Computed values

Q: What does HSE06-D3(BJ) give for the band of the bend of OH bonded to Si (mixed with the Si-O stretch of OH bonded to Si; motion of the slab's own bonds; the 3rd highest in wavenumber of 3 such; 3 modes per cell) on amorphous SiO$_2$ surface model (OH coverage = 4.1 nm⁻²) (1.5 nm² cell) (remark: such values missed their lab check in r2SCAN+rVV10; one small patch, and a learned potential made the glass; less sure, as it couples to atoms that were held)?
A: The harmonic wavenumber (intensity-weighted mean) is 859 cm-1.